Calculated properties

| crystal | space group | case | method | remark | formation energy relative to that of Cu's most stable site (extreme Co-rich limit, where a native defect costs no energy) [eV] | formation energy relative to that of Cu's most stable site (extreme Si-rich limit, where a native defect costs no energy) [eV] | formation energy relative to that of Cu's most stable site (chemical potentials midway between their two extremes) [eV] |
|---|---|---|---|---|---|---|---|
| cubic CoSi2 | No. 225 | added Cu atom, Co-site kick-out, with the displaced Co kept in the cell | r2SCAN | not checked against measurements | 0.14 | 1.08 | 0.61 |